Computed values

1. Ge<sub>2</sub>SiAs<sub>3</sub>(2 0 -1) surface [C2/m], terminated by As over As and As: r²SCAN+rVV10 cleavage energy 19.7 meV/Å², tensile surface stress averaged over directions 0.4 N/m
2. Cr2TiTe6 [C2/m], (20-1) surface, ending in 2 Te over Te: r²SCAN+rVV10 cleavage energy 24.5 meV/Å², tensile surface stress averaged over directions 0.4 N/m
3. AuI(0 0 1) surface [P4<sub>2</sub>/ncm], terminated by I over 2 Au: r²SCAN+rVV10 cleavage energy 18.4 meV/Å², tensile surface stress averaged over directions 0.0 N/m
4. InSbS(1 0 0) surface [C2/m], terminated by S over Sb: r²SCAN+rVV10 cleavage energy 19.8 meV/Å², tensile surface stress averaged over directions 0.0 N/m
5. USb<sub>2</sub>O<sub>6</sub>(0 0 1) surface [C2/m], terminated by O over Sb: r²SCAN+rVV10 cleavage energy 36.8 meV/Å², tensile surface stress averaged over directions 0.0 N/m
6. ordered W<sub>0.5</sub>Mo<sub>0.5</sub>Se<sub>2</sub>(0001) surface [P-3m1], terminated by Se over W, Se, Se and Mo: r²SCAN+rVV10 cleavage energy 24.7 meV/Å², tensile surface stress averaged over directions 0.0 N/m
7. Pt2SnSe6 [C2/m], (20-1) surface, ending in Se over 2 Se: r²SCAN+rVV10 cleavage energy 22.3 meV/Å², tensile surface stress averaged over directions 0.2 N/m
8. ScOI(1 0 0) surface [C2/m], terminated by I over I and 2 Sc: r²SCAN+rVV10 cleavage energy 14.5 meV/Å², tensile surface stress averaged over directions 0.0 N/m
9. Ni(OH)2 [P-3m1], (0001) surface, ending in H over O: r²SCAN+U+rVV10 cleavage energy 43.9 meV/Å², empty surface states below conduction bottom 0.96 eV, tensile surface stress averaged over directions 0.3 N/m
10. CuC<sub>2</sub>NH<sub>2</sub>Br(0 1 -1) surface [P-1], terminated by H over Br: r²SCAN+rVV10 cleavage energy 18.3 meV/Å², tensile surface stress averaged over directions 0.0 N/m
11. ZrTeSeS(0 0 1) surface [P2<sub>1</sub>/m], terminated by Te over Se: r²SCAN+rVV10 cleavage energy 22.6 meV/Å², tensile surface stress averaged over directions 0.1 N/m